Calculated properties

| crystal | case | method | remark | result |
|---|---|---|---|---|
| Si(100)-(2×1) surface with every surface dimer terminated by one I per atom | etch step (*Si)2(*SiI)SiI + Br(g) → (*Si)2SiIBr + *SiI• (Br• breaking the Si-Si dimer bond), surface unit cell of 1.18 nm² | rev-vdW-DF2//r²SCAN+rVV10 | r2SCAN+rVV10 missed its lab check on barriers; includes the strain of a crowded layer; semilocal DFT tends to lower or remove radicals' barriers | activation energy from the adsorbed state 0.99 eV; reverse barrier from an intermediate 0.29 eV; maximum energy climb along the reaction path, from any state to a later one 0.99 eV |
| α-cristobalite SiO2(101) at a hydroxyl coverage of 4.9 nm⁻² (one OH per silanol Si) | reaction Mg-O-H* + AlMe3 → Mg-O-AlMe2* + CH4 (next cycle's ligand exchange; following O-H* + MgCp2 → O-Mg(C5H5)* + CpH and then O-Mg(C5H5)* + H2O → O-Mg(OH)* + CpH; the grafted Mg is bonded to two O and one OH of the surface), 1.63 nm² surface cell | r²SCAN+rVV10 | this method missed its lab check on barriers; other bonds change too; the reference surface relaxed to a lower form; the starting fragment isn't quite the equation's; the surface rearranged as it relaxed | activation energy from the adsorbed state 1.12 eV |